PBEsol gives CoPdSb2 [P-3m1] a volume of 18 Å³/atom.